TaMo₅ in Cmmm, No. 65 was studied in r²SCAN, where its plasma frequency equals 6.97 eV, its rms Fermi velocity equals 7.95 ×10⁵ m/s, its resistivity times mean free path equals 8.57 ×10⁻¹⁶ Ω m², its lowest plasma frequency equals 6.85 eV, its highest plasma frequency equals 7.19 eV and its resistivity times mean free path along best axis equals 8.30 ×10⁻¹⁶ Ω m².

Within r²SCAN, Y₄MgRh₃O₁₂ in P-1, No. 2 is found to have a plasma frequency of 1.02 eV, a rms Fermi velocity of 1.15 ×10⁵ m/s, a resistivity times mean free path of 58.8 ×10⁻¹⁶ Ω m², a lowest plasma frequency of 0.60 eV, a highest plasma frequency of 1.33 eV and a resistivity times mean free path along best axis of 39.0 ×10⁻¹⁶ Ω m².